DFT results

With r2SCAN, we obtain for the N vacancy complexed with a P-for-Si substitution in beta-Si3N4 (3-coordinate N site, mean N–Si bond length 1.74 Å, spin-only moments 0 μB (charge 0) and 1 μB (charge -1)) (remark: one charge is never the lowest (negative U); such values missed their lab check) an E_rel (q = 0, from the q = -1 geometry) of 1.09 eV, an electron–phonon coupling strength (Huang–Rhys factor) in charge state 0, from the geometry of charge state -1 of 19, an effective mode energy in charge state 0, one-dimensional 0/-1 configuration coordinate of 50 meV, an E_rel (q = -1, from the q = 0 geometry) of 0.99 eV, an electron–phonon coupling strength (Huang–Rhys factor) in charge state -1, from the geometry of charge state 0 of 18 and an effective mode energy in charge state -1, one-dimensional 0/-1 configuration coordinate of 49 meV. With r2SCAN, we obtain for a Mg-for-Hf substitution in ferroelectric orthorhombic HfO2 (spin magnetic moments of 1 and 0 μB in charge states +1 and 0, respectively, metastable in charge state 0) (remark: the same atoms are lower as another defect; from an extrapolated curve; such values missed their lab check) an E_rel (q = +1, from the q = 0 geometry) of 0.87 eV and an electron–phonon coupling strength (Huang–Rhys factor) in charge state +1, from the geometry of charge state 0 of 24. With DD-r²SCAN, we obtain for Nb on Ga's site in beta-Ga2O3 in C2/m (on the Ga site with 6 O neighbours at a mean 2.00 Å, net spin 0 μB at charge +2 and 1 μB at charge +1) (remark: such values missed their lab check) an E_rel (q = +2, from the q = +1 geometry) of 1.13 eV, an electron–phonon coupling strength (Huang–Rhys factor) in charge state +2, from the geometry of charge state +1 of 22, an effective mode energy in charge state +2, one-dimensional +2/+1 configuration coordinate of 45 meV, an E_rel (q = +1, from the q = +2 geometry) of 1.17 eV, an electron–phonon coupling strength (Huang–Rhys factor) in charge state +1, from the geometry of charge state +2 of 23 and an effective mode energy in charge state +1, one-dimensional +2/+1 configuration coordinate of 45 meV. Calculations on a vacancy of O next to interstitial H in HfZrO4 in Pc (on the O site with 1 Hf + 2 Zr neighbours at a mean 2.11 Å, net spin 0 μB at charge +1 and 1 μB at charge 0) with r2SCAN (remark: one charge is never the lowest (negative U); from an extrapolated curve; such values missed their lab check) yield an E_rel (q = 0, from the q = +1 geometry) of 0.69 eV and an electron–phonon coupling strength (Huang–Rhys factor) in charge state 0, from the geometry of charge state +1 of 18. Calculations on a Mg-vacancy complex in diamond (C) (μ_tot(q = -1) = 3 μB, μ_tot(q = -2) = 2 μB) with HISS (remark: the spin is unsure; such values missed their lab check) yield an E_rel (q = -1, from the q = -2 geometry) of 0.21 eV, an electron–phonon coupling strength (Huang–Rhys factor) in charge state -1, from the geometry of charge state -2 of 3.3, an effective mode energy in charge state -1, one-dimensional -1/-2 configuration coordinate of 62 meV, an E_rel (q = -2, from the q = -1 geometry) of 0.19 eV, an electron–phonon coupling strength (Huang–Rhys factor) in charge state -2, from the geometry of charge state -1 of 3.0 and an effective mode energy in charge state -2, one-dimensional -1/-2 configuration coordinate of 62 meV. Calculations on a Mo-for-In substitution in InP (μ_tot(q = +1) = 2 μB, μ_tot(q = 0) = 1 μB) with DD-r²SCAN (remark: such values missed their lab check) yield an E_rel (q = +1, from the q = 0 geometry) of 0.09 eV, an electron–phonon coupling strength (Huang–Rhys factor) in charge state +1, from the geometry of charge state 0 of 4.5, an effective mode energy in charge state +1, one-dimensional +1/0 configuration coordinate of 17 meV, an E_rel (q = 0, from the q = +1 geometry) of 0.09 eV, an electron–phonon coupling strength (Huang–Rhys factor) in charge state 0, from the geometry of charge state +1 of 4.5 and an effective mode energy in charge state 0, one-dimensional +1/0 configuration coordinate of 17 meV. With r2SCAN, we obtain for an As-for-O substitution in monoclinic ZrO2 in P21/c, no. 14 (4-coordinate O site, mean O–Zr bond length 2.21 Å, spin-only moments 1 μB (charge +4) and 0 μB (charge +3)) (remark: it has rearranged away from the named sites; one charge is never the lowest (negative U); such values missed their lab check) an E_rel (q = +4, from the q = +3 geometry) of 0.77 eV, an electron–phonon coupling strength (Huang–Rhys factor) in charge state +4, from the geometry of charge state +3 of 17, an effective mode energy in charge state +4, one-dimensional +4/+3 configuration coordinate of 35 meV, an E_rel (q = +3, from the q = +4 geometry) of 0.81 eV, an electron–phonon coupling strength (Huang–Rhys factor) in charge state +3, from the geometry of charge state +4 of 18 and an effective mode energy in charge state +3, one-dimensional +4/+3 configuration coordinate of 36 meV. With HISS, we obtain for a H interstitial complexed with a B-for-Al substitution in AlN (spin magnetic moments of 1 and 0 μB in charge states 0 and -1, respectively, metastable in charge state 0) (remark: one charge is never the lowest (negative U); such values missed their lab check) an E_rel (q = 0, from the q = -1 geometry) of 0.91 eV, an electron–phonon coupling strength (Huang–Rhys factor) in charge state 0, from the geometry of charge state -1 of 13, an effective mode energy in charge state 0, one-dimensional 0/-1 configuration coordinate of 63 meV, an E_rel (q = -1, from the q = 0 geometry) of 0.93 eV, an electron–phonon coupling strength (Huang–Rhys factor) in charge state -1, from the geometry of charge state 0 of 13 and an effective mode energy in charge state -1, one-dimensional 0/-1 configuration coordinate of 66 meV. With r2SCAN, we obtain for C on O's site next to interstitial K in α-quartz SiO2 in P3221 (net spin 1 μB at charge +2 and 2 μB at charge +1, in a metastable form at charge +1) (remark: it has rearranged away from the named sites; a lower electronic state was found; from an extrapolated curve; such values missed their lab check) an E_rel (q = +2, from the q = +1 geometry) of 2.18 eV. Calculations on an Ag-for-Ti substitution in antiferrodistortive TiSrO3 (μ_tot(q = +1) = 0 μB, μ_tot(q = 0) = 1 μB) with HISS (remark: the same atoms are lower as another defect; one charge is never the lowest (negative U); depends on the cell's size; may include a distortion of the host itself; such values missed their lab check) yield an E_rel (q = +1, from the q = 0 geometry) of 1.14 eV, an electron–phonon coupling strength (Huang–Rhys factor) in charge state +1, from the geometry of charge state 0 of 23, an effective mode energy in charge state +1, one-dimensional +1/0 configuration coordinate of 43 meV, an E_rel (q = 0, from the q = +1 geometry) of 1.28 eV, an electron–phonon coupling strength (Huang–Rhys factor) in charge state 0, from the geometry of charge state +1 of 25 and an effective mode energy in charge state 0, one-dimensional +1/0 configuration coordinate of 46 meV. Calculations on a Re-for-Al substitution in alpha-Al2O3 (μ_tot(q = +1) = 3 μB, μ_tot(q = 0) = 2 μB) with DD-r²SCAN (remark: such values missed their lab check) yield an E_rel (q = +1, from the q = 0 geometry) of 1.15 eV, an electron–phonon coupling strength (Huang–Rhys factor) in charge state +1, from the geometry of charge state 0 of 13, an effective mode energy in charge state +1, one-dimensional +1/0 configuration coordinate of 81 meV, an E_rel (q = 0, from the q = +1 geometry) of 1.13 eV, an electron–phonon coupling strength (Huang–Rhys factor) in charge state 0, from the geometry of charge state +1 of 13 and an effective mode energy in charge state 0, one-dimensional +1/0 configuration coordinate of 79 meV. With HSE06, we obtain for a W-for-In substitution complexed with a Sn-for-In substitution in monoclinic ZnGaInO4 in P2/m, no. 10 (ordered cation arrangement, In site with 6 O at 2.19 Å average plus In site with 6 O at 2.19 Å average, magnetization 1 μB in charge state +3, 2 μB in charge state +2, metastable geometry in charge state +3) (remark: the pair isn't bound at some charges; such values missed their lab check) an E_rel (q = +3, from the q = +2 geometry) of 0.98 eV, an electron–phonon coupling strength (Huang–Rhys factor) in charge state +3, from the geometry of charge state +2 of 24, an effective mode energy in charge state +3, one-dimensional +3/+2 configuration coordinate of 36 meV, an E_rel (q = +2, from the q = +3 geometry) of 0.96 eV, an electron–phonon coupling strength (Huang–Rhys factor) in charge state +2, from the geometry of charge state +3 of 24 and an effective mode energy in charge state +2, one-dimensional +3/+2 configuration coordinate of 35 meV. Calculations on As on Si's site next to interstitial H in 4H-SiC in P63mc (on the quasi-cubic site of Si, net spin 0 μB at charge +2 and 1 μB at charge +1, in a metastable form at charge +2) with DD-r²SCAN (remark: one charge is never the lowest (negative U); the pair isn't bound at some charges; from an extrapolated curve; such values missed their lab check) yield an E_rel (q = +1, from the q = +2 geometry) of 1.67 eV. Calculations on a vacancy of N in h-BN in P63/mmc (net spin 1 μB at charge 0 and 0 μB at charge -1) with DD-r²SCAN (remark: such values missed their lab check) yield an E_rel (q = 0, from the q = -1 geometry) of 0.89 eV, an electron–phonon coupling strength (Huang–Rhys factor) in charge state 0, from the geometry of charge state -1 of 19, an effective mode energy in charge state 0, one-dimensional 0/-1 configuration coordinate of 42 meV, an E_rel (q = -1, from the q = 0 geometry) of 0.69 eV, an electron–phonon coupling strength (Huang–Rhys factor) in charge state -1, from the geometry of charge state 0 of 15 and an effective mode energy in charge state -1, one-dimensional 0/-1 configuration coordinate of 39 meV. Calculations on a H interstitial complexed with a Sn-for-Ga substitution in GaN (spin magnetic moments of 1 and 0 μB in charge states +1 and 0, respectively, metastable in charge state 0) with r2SCAN (remark: one charge is never the lowest (negative U); such values missed their lab check) yield an E_rel (q = +1, from the q = 0 geometry) of 0.74 eV, an electron–phonon coupling strength (Huang–Rhys factor) in charge state +1, from the geometry of charge state 0 of 19, an effective mode energy in charge state +1, one-dimensional +1/0 configuration coordinate of 34 meV, an E_rel (q = 0, from the q = +1 geometry) of 0.75 eV, an electron–phonon coupling strength (Huang–Rhys factor) in charge state 0, from the geometry of charge state +1 of 19 and an effective mode energy in charge state 0, one-dimensional +1/0 configuration coordinate of 36 meV. Calculations on a Zn-for-Ti substitution in anatase TiO2 (μ_tot(q = +2) = 2 μB, μ_tot(q = +1) = 1 μB) with HSE06 (remark: the same atoms are lower as another defect; such values missed their lab check) yield an E_rel (q = +2, from the q = +1 geometry) of 0.80 eV, an electron–phonon coupling strength (Huang–Rhys factor) in charge state +2, from the geometry of charge state +1 of 17, an effective mode energy in charge state +2, one-dimensional +2/+1 configuration coordinate of 40 meV, an E_rel (q = +1, from the q = +2 geometry) of 1.44 eV, an electron–phonon coupling strength (Huang–Rhys factor) in charge state +1, from the geometry of charge state +2 of 28 and an effective mode energy in charge state +1, one-dimensional +2/+1 configuration coordinate of 47 meV. With DD-r²SCAN, we obtain for a Ni interstitial complexed with a substitutional As dopant in Si (μ_tot(q = +1) = 0 μB, μ_tot(q = 0) = 1 μB) (remark: the pair isn't bound at some charges; depends on the cell's size; such values missed their lab check) an E_rel (q = +1, from the q = 0 geometry) of 0.02 eV, an electron–phonon coupling strength (Huang–Rhys factor) in charge state +1, from the geometry of charge state 0 of 0.80, an effective mode energy in charge state +1, one-dimensional +1/0 configuration coordinate of 19 meV, an E_rel (q = 0, from the q = +1 geometry) of 0.01 eV, an electron–phonon coupling strength (Huang–Rhys factor) in charge state 0, from the geometry of charge state +1 of 0.78 and an effective mode energy in charge state 0, one-dimensional +1/0 configuration coordinate of 18 meV. Calculations on the W vacancy in 2H-WS2 in P63/mmc, no. 194 (μ_tot(q = -2) = 2 μB, μ_tot(q = -3) = 1 μB) with r2SCAN (remark: the spin is unsure; one charge would lose its carrier to a band; an unsure charge correction; such values missed their lab check) yield an E_rel (q = -2, from the q = -3 geometry) of 0.06 eV, an electron–phonon coupling strength (Huang–Rhys factor) in charge state -2, from the geometry of charge state -3 of 3.4, an effective mode energy in charge state -2, one-dimensional -2/-3 configuration coordinate of 17 meV, an E_rel (q = -3, from the q = -2 geometry) of 0.05 eV, an electron–phonon coupling strength (Huang–Rhys factor) in charge state -3, from the geometry of charge state -2 of 3.1 and an effective mode energy in charge state -3, one-dimensional -2/-3 configuration coordinate of 17 meV. Calculations on an As-for-O substitution in bixbyite In2O3 (spin magnetic moments of 0 and 1 μB in charge states +3 and +2, respectively, metastable in charge state +3) with HISS (remark: it has rearranged away from the named sites; a lower electronic state was found; one charge is never the lowest (negative U); such values missed their lab check) yield an E_rel (q = +3, from the q = +2 geometry) of 2.57 eV. Calculations on antisite Al on the As sublattice in AlAs (μ_tot(q = +2) = 2 μB, μ_tot(q = +1) = 3 μB) with HSE06 (remark: one charge is never the lowest (negative U); from an extrapolated curve; such values missed their lab check) yield an E_rel (q = +2, from the q = +1 geometry) of 0.36 eV and an electron–phonon coupling strength (Huang–Rhys factor) in charge state +2, from the geometry of charge state +1 of 24. Calculations on a Tc-for-Mg substitution in MgO (μ_tot(q = +3) = 2 μB, μ_tot(q = +2) = 3 μB) with HISS (remark: such values missed their lab check) yield an E_rel (q = +3, from the q = +2 geometry) of 1.19 eV, an electron–phonon coupling strength (Huang–Rhys factor) in charge state +3, from the geometry of charge state +2 of 14, an effective mode energy in charge state +3, one-dimensional +3/+2 configuration coordinate of 79 meV, an E_rel (q = +2, from the q = +3 geometry) of 1.24 eV, an electron–phonon coupling strength (Huang–Rhys factor) in charge state +2, from the geometry of charge state +3 of 15 and an effective mode energy in charge state +2, one-dimensional +3/+2 configuration coordinate of 77 meV. With HISS, we obtain for a Sn-for-Al substitution in rhombohedral AlLaO3 in R-3c, no. 167 (μ_tot(q = 0) = 1 μB, μ_tot(q = -1) = 0 μB) (remark: one charge is never the lowest (negative U); such values missed their lab check) an E_rel (q = 0, from the q = -1 geometry) of 1.59 eV, an electron–phonon coupling strength (Huang–Rhys factor) in charge state 0, from the geometry of charge state -1 of 44, an effective mode energy in charge state 0, one-dimensional 0/-1 configuration coordinate of 31 meV, an effective mode energy in charge state -1, one-dimensional 0/-1 configuration coordinate of 35 meV and an emission FWHM at 0 K for hole capture in charge state -1 of 0.61 eV. Calculations on interstitial O in cubic Y2O3 in Ia-3 (net spin 1 μB at charge -1 and 0 μB at charge -2) with HISS (remark: one charge is never the lowest (negative U); such values missed their lab check) yield an E_rel (q = -1, from the q = -2 geometry) of 1.52 eV, an electron–phonon coupling strength (Huang–Rhys factor) in charge state -1, from the geometry of charge state -2 of 42, an effective mode energy in charge state -1, one-dimensional -1/-2 configuration coordinate of 32 meV, an E_rel (q = -2, from the q = -1 geometry) of 1.75 eV, an electron–phonon coupling strength (Huang–Rhys factor) in charge state -2, from the geometry of charge state -1 of 45 and an effective mode energy in charge state -2, one-dimensional -1/-2 configuration coordinate of 35 meV. Calculations on a Sn-for-La substitution in hexagonal La2O3 in P-3m1, no. 164 (μ_tot(q = -2) = 1 μB, μ_tot(q = -3) = 0 μB) with HISS (remark: one charge is never the lowest (negative U); the same atoms are lower as another defect; such values missed their lab check) yield an E_rel (q = -2, from the q = -3 geometry) of 0.97 eV, an electron–phonon coupling strength (Huang–Rhys factor) in charge state -2, from the geometry of charge state -3 of 41, an effective mode energy in charge state -2, one-dimensional -2/-3 configuration coordinate of 18 meV, an E_rel (q = -3, from the q = -2 geometry) of 1.05 eV, an electron–phonon coupling strength (Huang–Rhys factor) in charge state -3, from the geometry of charge state -2 of 41 and an effective mode energy in charge state -3, one-dimensional -2/-3 configuration coordinate of 20 meV.